compound & symmetry & case & functional & remark & result \\
\hline
ZrNbGe2Sb2 & P4mm, no. 99 & - & r²SCAN & without LO-TO splitting & highest optical phonon frequency at Γ 242 cm⁻¹ \\
mercury cadmium zinc selenide (HgCdZn2Se4) & Pmm2, no. 25 & - & LDA & without LO-TO splitting & highest optical phonon frequency at Γ 224 cm⁻¹ \\
BaSrCa2O2Te2 & P3m1, no. 156 & - & CHGNet 0.3.0 (machine-learned potential) & - & average volume per atom 30 A^3/atom \\
intermetallic RuPt & Pm-3m, no. 221 & - & PBEsol & doubtful: the cell is unstable against strain in DFT & second-order elastic constant C11 165.3 GPa; second-order elastic constant C12 358.3 GPa; second-order elastic constant C44 196.9 GPa \\
intermetallic SrAgBi & P63/mmc, no. 194 & - & optB88-vdW & - & lowest ω_opt(Γ) (< 0 if imaginary) -39.82 cm⁻¹ \\
gallium aluminum nitride (Ga2AlN3) & Imm2, no. 44 & +2% (001) biaxial strain, out-of-plane dimension fixed & r²SCAN & - & average nearest-neighbor distance 1.932 Å; minimum first-shell coordination distance d_min of Al 1.908 Å; first-shell Al bond distance (max.) 1.920 Å \\
cesium lithium magnesium sulfide (CsLiMgS2) & I-4m2, no. 119 & - & PBEsol & - & ε_s 9 \\
InGa2Al2Sb5 & I-4m2 & - & PBEsol0 & - & elastic-constant Debye temperature T_D 268.9 K \\